{"formula": "non-crystalline Ga₂O₃", "case": "Ga atom (bonded to 6 O; to 5 O without the defect; 3.98 Å from the defect) at an O vacancy with one H 2.3 Å away (charge -1; as H on metal; the missing O was bonded to 3 Ga; the metals nearest to the vacant site are Ga at 1.0 Å, Ga at 1.7 Å, Ga at 3.0 Å, Ga at 3.5 Å and Ga at 3.6 Å)", "xc": "LAK on r²SCAN geometries", "remark": "such values missed their lab check; a learned potential made the glass; metals trap two of the electrons; includes a lasting rearrangement of the glass", "gallium-71 quadrupolar coupling C_Q [MHz]": 16.1}
{"formula": "thermal ALD of Mo on Mo(321) from MoO2(acac)2, then H2O", "case": "doses: 10 Pa for 2 s then 100 Pa for 10 s, with 5 s purges, acac: acetylacetonate", "xc": "a mean-field microkinetic model on r²SCAN+rVV10//rev-vdW-DF2 (worse than guessing on published processes)", "remark": "this model missed its lab check; every site acts as a step edge in the model; the precursor already loosens a ligand as it lands; the model has no sink for the precursor's carbon, so any that stays limits growth; saturation is unsure, as dense layers rebuild the surface; no growth of Mo, with solid C favoured; that may be false, as this functional puts deposition too far uphill", "net Mo atom uptake per ALD cycle at 100 °C [atoms/nm²]": 0.00, "net Mo atom uptake per ALD cycle at 200 °C [atoms/nm²]": 0.00}
{"formula": "GaF₃(011̄2) with a single GaF₃ unit added", "case": "ligand transfer F* + SiCl4 → Cl* + SiFCl3, which hands Cl to the added Ga atom (originally bonded to 6 F), surface area of 2.01 nm² per cell", "xc": "RPBE//r²SCAN+rVV10", "remark": "not checked against measurements; includes a rearrangement after desorption; the product has a lower form", "energy of the desorbed gaseous product relative to its adsorbed state [eV]": -1.38}
{"formula": "bare cubic TaN(100), distorted", "case": "C atom (bonded to 3 H and Si; one of 3 alike) of intact adsorbed SiMe3(OMe), coverage 0.65 per nm²", "xc": "RPBE ΔSCF on r²SCAN+rVV10 geometries", "remark": "not checked against measurements; the thin slab distorts; the surface is metastable, as it has a lower form; the slab is probably too thin, so it may be 0.4 eV off; at best metastable, as a reacted form is lower; a charge-transfer final state, so the main line may lie higher", "core-level C 1s binding-energy shift (relative to C bonded to 3 H and Si in gaseous SiMe3(OMe), after adding the adsorbate-free surface's work function) [eV]": -0.62}
{"formula": "alpha-Al2O3", "sg": "R-3c", "case": "Ru on Al's site, charge +1, spin 1, about C1 symmetry, nucleus: Ru with 6 O at 1.93 to 1.99 Å, part of the defect and with the most spin", "xc": "hybrid DFT (HSE06)", "Voronoi spin population of the atom [electrons]": 1.565, "l = 0 projected spin population in the atom's PAW sphere [electrons]": 0.007, "PAW-sphere p spin population of the atom [electrons]": 0.008, "atomic d spin population ρd (PAW sphere) [electrons]": 1.523, "f-projected spin magnetization within the atom's PAW sphere [electrons]": 0.001}
{"formula": "amorphous ternary oxide containing indium and zinc in a mole ratio of 5 to 1", "case": "Zn atom (bonded to 4 O; 3.73 Å from the defect) at an O vacancy holding one H (charge -1; as H on metal; the missing O was bonded to 4 In; nearest metals In at 1.9 Å, In at 2.0 Å, In at 2.3 Å, In at 2.9 Å and Zn at 3.7 Å)", "xc": "DFT (r2SCAN)", "remark": "not checked against measurements; a learned potential made the glass; it may ionize in a larger cell; metals trap two of the electrons, and in HSE06 such forms are almost never as stable as charge +1; without the cell's charged background, about 0.2 eV higher per unit of positive charge; with the core hole its sign may differ", "initial-state ΔBE(Zn 1s) vs. the Zn mean in the defect-free film [eV]": 0.08, "ΔEB(Zn 1s, initial state) with respect to the same site in the defect-free cell [eV]": 0.06}
{"formula": "neutral aqueous hydrolysis of SiF₃–N(CH₃)SiH₃ (a cluster mimicking SiCN) at the Si–N bond", "case": "neat H₂O, 3 added explicit H₂O, associative route other than the lowest-lying one located", "xc": "DLPNO-CCSD(T)/CBS//B3LYP-D4 plus ωB97M-V/SMD solvation", "remark": "this method missed its lab check; rough, as a constrained structure stands in for a saddle; the vibrations don't confirm a saddle; a structure keeps a stray imaginary mode; ωB97M-V's Si-N barriers are far below those from measured etch rates", "Gibbs free energy barrier at 25 °C (largest rise from the reactants or any preceding minimum) [kJ/mol]": 53.6}
{"formula": "gas-phase reaction MoO2(acac)2 + SiH3NHSiH3 → MoO2(N(SiH3)2)(acac) + Hacac", "case": "second reactant: a molecular model of an imide bridge; surface modeled: silicon nitride; Hacac: acetylacetone (enol), acac: acetylacetonate", "xc": "ωB97X-D3(BJ)", "S(products) − S(reactants) at 298 K and 1 bar [J/(mol K)]": 11.9, "zero-point vibrational energy contribution to the heat of reaction [kJ/mol]": 3.2}
{"formula": "amorphous In-Ga-Zn oxide (In:Ga:Zn = 1:1:2)", "case": "O atom (neighbours Ga at 1.91 Å (which has 4 O), Ga at 1.98 Å (4 O), In at 2.19 Å (5 O), In at 2.26 Å (6 O); 2.0 Å from the defect) at an O vacancy (charge +2; the missing O was bonded to 1 In and 2 Ga; nearest metals Ga at 1.8 Å, In at 2.4 Å, Ga at 2.7 Å, Ga at 3.2 Å and In at 3.6 Å)", "xc": "DFT (r2SCAN)", "remark": "such values missed their lab check; a learned potential made the glass", "¹⁷O quadrupole coupling C_Q (eQV_zz/h) [MHz]": -2.18, "quadrupolar asymmetry parameter ηQ": 0.61}
{"formula": "third saddle point in the aqueous-phase reaction of HF₂⁻ with the Si-Si bond of Si(SiH₃)F₂-SiH₃ (Si cluster model)", "case": "1 further explicit water, etchant at 1 mol/L, associative path; at this point: Si-F forms and 2 H transfers", "xc": "B3LYP-D4/C-PCM", "Si–Si distance to the leaving group [Å]": 4.008, "imaginary-mode frequency νi (magnitude) [cm-1]": 314, "silicon–fluorine separation along the forming bond [Å]": 2.479, "attack angle relative to the bond to the leaving group [degrees]": 80}
{"formula": "monoclinic HfO2", "sg": "P21/c", "case": "C on O's site next to Sn on Hf's site, charge +2, on the O site with 3 Hf at 2.04 to 2.14 Å", "xc": "DFT (r2SCAN)", "remark": "such values missed their lab check, which had only other elements", "initial-state shift in Hf 4f core-electron binding energy (ΔCEBE) from its perfect-crystal value, for a single atom 2.8 Å from the defect center [eV]": 0.69, "initial-state shift in Hf 4f core-electron binding energy (ΔCEBE) from its perfect-crystal value, for a single atom 3.4 Å from the defect center [eV]": 0.59, "initial-state shift in Hf 4f core-electron binding energy (ΔCEBE) from its perfect-crystal value, for a single atom 3.8 Å from the defect center [eV]": 0.37}
{"formula": "an O vacancy near the interface of Al2SiO5 on GaN(0001)", "case": "0.8 Å into the amorphous Al2SiO5 from interface 1, the Ga face, (0001), of GaN against Al2SiO5, at a site bonded to 2 Al + 1 Ga", "xc": "DFT (r2SCAN)", "remark": "one site in one model; the same calculation in HSE06 missed its lab check", "ε(+1/0) − E_VBM, GaN [eV]": 2.19}
{"formula": "the reaction SiH3CH3* → SiH2CH3* + H* on Si-terminated Mo3Si(110) precovered with 3.7 PF3 per nm²", "case": "1.35 nm² cell", "xc": "optB88-vdW//rev-vdW-DF2", "remark": "the same calculation in rev-vdW-DF2 missed its lab check on clean surfaces' barriers; the layer rearranges into a higher form than its reference, and a lower one may exist; the saddle has no imaginary mode on a rigid slab", "transition-state energy relative to the adsorbed reactant [eV]": 0.17, "ETS − E(separately adsorbed products) [eV]": 0.21}
{"formula": "amorphous ternary oxide containing gallium and zinc in a mole ratio of 5 to 1", "case": "O atom (bonded to 3 Ga; 3.71 Å from the defect) at interstitial H (charge +1; as a hydroxyl; nearest metals Ga at 2.3 Å, Ga at 2.4 Å, Ga at 2.6 Å, Zn at 2.6 Å and Ga at 3.1 Å)", "xc": "DFT (r2SCAN)", "remark": "such values missed their lab check; a learned potential made the glass", "¹⁷O quadrupole coupling C_Q (eQV_zz/h) [MHz]": 5.37, "quadrupolar asymmetry parameter ηQ": 0.69}
{"formula": "O migration along the Σ9 (221)[11̄0] symmetrical tilt grain boundary in fcc Ag", "xc": "RPBE", "remark": "the same calculation in r2SCAN missed its lab check", "solute segregation energy from the preferred site in bulk silver (negative for binding) [eV]": -0.53}
{"formula": "amorphous ternary oxide containing indium and gallium in a mole ratio of 1 to 1", "case": "Ga atom (neighbours O at 1.84, 1.88 and 1.92 Å; H at 1.55 Å; nearest metal In at 3.02 Å; 1.55 Å from the defect) at interstitial H (charge -1; as H on metal; nearest metals Ga at 1.5 Å, In at 2.3 Å, Ga at 3.2 Å, In at 3.3 Å and Ga at 3.3 Å)", "xc": "LAK ΔSCF on r²SCAN geometries", "remark": "not checked against measurements; a learned potential made the glass; usually not the lowest form at this charge; without the cell's charged background, about 0.2 eV higher per unit of positive charge", "gallium 2p core-level binding energy minus its mean value in the film without defects [eV]": -0.02}
{"formula": "α-AlF3(01-12) at its sixfold site", "case": "reaction Al(py)2* + 3 F* → Al vacancy + AlF3(py)2(g) (py = pyridine) at a top Al atom (originally bonded to 6 F), 1.92 nm² cell", "xc": "ωB97M-V//r²SCAN+rVV10", "remark": "not checked against measurements; a state may be metastable", "desorption energy of the etching product [eV]": 5.03}
{"formula": "gaseous Cu(nacnac)(PF3)", "case": "name: (N,N'-dimethyl-2,4-pentanediiminato)(trifluorophosphine)copper", "xc": "binary-encounter-Bethe (BEB) theory on G0W0 levels//ωB97X-D3(BJ)", "remark": "not checked against measurements", "total electron ionization (EI) cross-section maximum [Å²]": 32.7, "electron energy at the ionization cross section maximum [eV]": 87}
{"formula": "interfacial Nb in the Cu(111)/Ti-TiN(111) coincidence interface (Ti-terminated TiN)", "case": "solute coverage 1 atom per 0.66 nm², 4:3 coincidence cell, 30° rotation, TiN strained -2.4% and -2.4%", "xc": "DFT (r2SCAN)", "remark": "not checked against measurements; an idealized interface, with no sites tried inside the TiN; the conductor would break within itself first", "fracture-surface segregation energy of a solute from a substitutional site in bulk Cu to the TiN fracture surface, negative if bound [eV]": 0.09}
{"formula": "CH₃C* dissociation into CH₃* and C* on the Al/Ru-terminated RuAl(110) surface", "xc": "rev-vdW-DF2", "remark": "this method missed its lab check", "transition-state energy relative to the adsorbed reactant [eV]": 1.67}
{"formula": "the aqueous cleavage of the Si-Ge bond of Si(GeH3)2(OH)-GeH3 (a cluster model of SiGe) by HF with H3O⁺", "case": "3 further explicit waters, etchant at 1 mol/L, its parts already together, associative path", "xc": "B3LYP-D4/C-PCM", "remark": "this method missed its lab check; ωB97M-V's barriers for Ge and SiGe are far above those from measured etch rates", "free energy rise between the two structures that determine the ωB97M-V barrier (25 °C) [kJ/mol]": 115.2}
{"formula": "gaseous TiF3(NMe2)", "case": "name: (dimethylamido)trifluorotitanium", "xc": "binary-encounter-Bethe (BEB) theory on G0W0 levels//ωB97X-D3(BJ)", "remark": "not checked against measurements", "total electron ionization (EI) cross-section maximum [Å²]": 14.6, "electron energy at the ionization cross section maximum [eV]": 94}
{"formula": "wurtzite ZnO alloyed with Ca at 8.33% of the cation sites", "case": "(0001) thin film, in-plane biaxial strain +3%, one Zn₄₄Ca₄O₄₈ quasirandom supercell, homogeneous ferroelectric switching along the path through the planar h-BN-like configuration", "xc": "HSE06 on r²SCAN+rVV10 geometries", "remark": "not checked against measurements", "ferroelectric switching barrier [meV per formula unit]": 128.5}
{"formula": "the reaction Pt(CH2CCH2)* → Pt* + CH2CCH2* on Pt(111)", "xc": "r²SCAN+rVV10//rev-vdW-DF2", "remark": "this method puts whole depositions too far uphill", "reaction energy for separately adsorbed reactants and products [eV]": 0.15}
{"formula": "amorphous In-Zn oxide (In:Zn = 1:2)", "case": "O atom (bonded to 1 In and 3 Zn; 2.93 Å from the defect) at interstitial H (charge -1; as H on metal; nearest metals Zn at 1.8 Å, In at 1.9 Å, In at 2.3 Å, Zn at 2.8 Å and Zn at 3.2 Å)", "xc": "DFT (r2SCAN)", "remark": "not checked against measurements; a learned potential made the glass; usually not the lowest form at this charge; includes a lasting rearrangement of the glass; without the cell's charged background, about 0.2 eV higher per unit of positive charge; with the core hole its sign may differ", "initial-state ΔBE(O 1s) vs. the O mean in the defect-free film [eV]": 0.07, "ΔEB(O 1s, initial state) with respect to the same site in the defect-free cell [eV]": 0.24}
{"formula": "amorphous mixed oxide of indium, gallium and zinc in the atomic proportions 1:4:1", "case": "Ga atom (bonded to 4 O; 3.82 Å from the defect) at an O vacancy (charge 0; the missing O was bonded to 1 In, 1 Ga and 1 Zn; nearest metals Ga at 1.5 Å, In at 1.8 Å, Zn at 2.5 Å, Ga at 3.3 Å and Ga at 3.5 Å)", "xc": "LAK on r²SCAN geometries", "remark": "such values missed their lab check; a learned potential made the glass", "gallium-71 quadrupolar coupling C_Q [MHz]": 23.6}
{"formula": "amorphous ternary oxide containing indium and gallium in a mole ratio of 1 to 2", "case": "O atom (neighbours Ga at 1.94 Å (which has 5 O), In at 2.10 Å (6 O), Ga at 2.13 Å (6 O), In at 2.14 Å (5 O)), quenched structure 1 without defects, reorganized into a lower-energy form, spectrum broadened by 1 eV, energy scale aligned using the measured ZnO peak", "xc": "r²SCAN with a full core hole", "remark": "not checked against measurements; a learned potential made the glass", "O K-edge absorption cross section at the 1st of 2 peaks [Mb]": 0.68, "σ_peak (O K-edge, 2nd of 2 peaks) [Mb]": 1.22}
{"formula": "α-cristobalite SiO2(101) with 4.9 single silanols per nm²", "case": "band of the O-H stretch of weakly hydrogen-bonded OH bonded to Si (the higher in wavenumber of 2 such; 2 modes per cell) at the reacting site before the step Hf-O-H* + HfCl4 → Hf-O-HfCl3* + HCl (earlier: HfCl4 binds at O-H and loses Cl as HCl, then H2O replaces the grafted group's Cl with OH, releasing HCl (three times)), 1.6 nm² cell", "xc": "rev-vdW-DF2", "average bond length for the stretching mode [Å]": 0.976}
{"formula": "amorphous mixed oxide of indium, gallium and zinc in the atomic proportions 10:1:1", "case": "O atom (bonded to 3 In; 3.47 Å from the defect) at an O vacancy with one H 2.5 Å away (charge -1; as H on metal; the missing O was bonded to 2 In and 1 Ga; the metals nearest to the vacant site are In at 1.4 Å, Ga at 1.6 Å, In at 2.2 Å, In at 3.2 Å and In at 3.5 Å)", "xc": "HSE06 on r²SCAN geometries", "remark": "such values missed their lab check; a learned potential made the glass; metals trap two of the electrons, and in HSE06 such forms are almost never as stable as charge +1", "¹⁷O quadrupole coupling C_Q (eQV_zz/h) [MHz]": 4.82}
{"formula": "the aqueous cleavage of the Si-O bond of Si(OH)3-OH by H3PO4", "case": "4 further explicit waters, etchant at 1 mol/L, associative path", "xc": "LC-ωPBE-D3(BJ)/SMD//B3LYP-D4", "remark": "this method missed its lab check", "Gibbs free energy of the reactant complex relative to the separated reactants at 25 °C [kJ/mol]": 9.9, "ΔG‡(TS1) vs. separated reactants (Si–O formation, 25 °C) [kJ/mol]": 66.7, "G_rel of the 1st intermediate (adduct, T = 25 °C, referenced to separated reactants) [kJ/mol]": 54.9, "Gibbs free energy of the second transition state (H transfer) relative to the separated reactants at 25 °C [kJ/mol]": 61.7, "Gibbs free energy of the second intermediate (adduct) relative to the separated reactants at 25 °C [kJ/mol]": 57.7, "Gibbs free energy of the third intermediate (adduct) relative to the separated reactants at 25 °C [kJ/mol]": 47.3}
{"formula": "cuprite Cu₂O", "case": "H-Zn pair (Hᵢ–Zn_{Cu}), charge-state-specific ground-state geometry", "xc": "hybrid DFT (HSE06)", "remark": "not checked against measurements", "relaxation volume in charge state -1 with the Fermi level at the valence band maximum [Å3]": -2.0, "relaxation volume (charge state -1, electron reservoir at the CBM) [Å3]": -5.9}
{"formula": "ZrC", "sg": "Fm3̄m, cubic", "case": "vacancy-mediated Zn diffusion, on the Zr sublattice, in a pair with one Zr vacancy", "xc": "DFT (r2SCAN)", "remark": "not checked against measurements; a lower path may be missing; activation energies built on it missed their lab check", "3D migration barrier [eV]": 4.26, "peak energy of the highest impurity–vacancy exchange step, measured from the most strongly bound impurity–vacancy pair [eV]": 3.04}